{"compound": "rhombohedral CdZnS₂", "space_group": "R3m", "system": "ε_biax = -3% in the (0001) plane, all other strains zero", "method": "PBE", "elastic strain energy [meV atom⁻¹]": 19.52, "direction-averaged in-plane stress σip (positive for tension) [GPa]": -4.624}
{"compound": "zinc-blende InSb", "system": "uniaxially strained by +1.2% along [111]", "method": "PET-MAD-S 1.6 (machine-learned potential)", "elastic strain energy [meV atom⁻¹]": 1.210, "σ (uniaxial, tension positive) [GPa]": 0.879}